First-principles data

formula, space group, method, result
Co1 Pd2, "C2/m, monoclinic", PET-OMat-S (machine-learned potential), shear modulus (Hill average) 54.50 GPa; Young's modulus (Hill average) 146.9 GPa; Poisson's ratio (Hill average) 0.348; longitudinal speed of sound in a polycrystal 4.672 km/s; transverse speed of sound in a polycrystal 2.256 km/s; elastic Debye temperature 312.9 K
Nb8Rh, I4/mmm, PET-MAD-S 1.6 (machine-learned potential), shear modulus (Hill average) 38.05 GPa; Young's modulus (Hill average) 104.4 GPa; elastic constant C11 210.0 GPa; elastic constant C12 94.67 GPa; elastic constant C13 103.3 GPa; elastic constant C33 203.7 GPa
SrPdInGa3, Cmcm, PET-OMat-S (machine-learned potential), shear modulus (Hill average) 24.46 GPa; Young's modulus (Hill average) 63.17 GPa; highest zone-centre vibration of the computed cell 194.9 cm⁻¹; Poisson's ratio (Hill average) 0.291; longitudinal speed of sound in a polycrystal 3.545 km/s; transverse speed of sound in a polycrystal 1.924 km/s
Al4 As1 Ga1 Sb4, "R3m, rhombohedral", GGA-PBEsol, shear modulus (Hill average) 29.00 GPa; Young's modulus (Hill average) 74.01 GPa; elastic constant C11 96.96 GPa; elastic constant C12 36.20 GPa; elastic constant C13 30.53 GPa; elastic constant C33 107.6 GPa